Calculated properties

monoclinic LiGeSbO5 in #15 was studied in r²SCAN shifted to the HSE06 gap, where its refractive index at 589 nm (nearly perpendicular to the bc plane) equals 1.81, its refractive index at 589 nm (along b) equals 1.82 and its refractive index at 589 nm (at 9° from c) equals 1.83.